Simulation summary

With hybrid DFT (HSE06), we obtain for a substitutional As impurity at the O site in monoclinic hafnia (space group P2$_1$/c, #14) (net defect charge +5, arsenic displaced on relaxation to a quasi-interstitial position by the empty threefold oxygen site) a smallest eigenvalue of the on-site force-constant matrix of As of 18.7 eV/Å², an on-site force constant of As along the intermediate principal axis of 24.5 eV/Å² and a largest eigenvalue of the on-site force-constant matrix of As of 39.4 eV/Å².